First-principles data

Within r2SCAN+rVV10, the reaction O-HfCl3* + OH → O-HfCl2(OH)* + Cl (ligand's substitution by a radical; following O-H* + HfCl4 → O-HfCl3* + HCl; the grafted Hf is bonded to two O and one OH of the surface) on hydroxylated monoclinic HfO2(-111), with 2.3 terminal OH and 2.3 bridging OH per nm² (1.31 nm² cell) is found to have a d_Hf-O (new bond, final state) of 2.08 Å.
The reaction HfCp(OMe)3 → Hf(C5H5)(OMe)2* + OMe* (with one of the surface's OH pulled off it and onto the Hf; HfCp(OMe)3 = (cyclopentadienyl)trimethoxohafnium) on hydroxylated m-ZrO₂(1̄11) surface (4.5 bridging OH/nm²) (lateral cell area: 1.33 nm²) was studied in r2SCAN+rVV10 (remark: the product is barely a minimum), where its r(Hf–O) for the bond formed, product structure equals 2.08 Å and its r(O–Zr) for the bond formed, product structure equals 2.01 Å.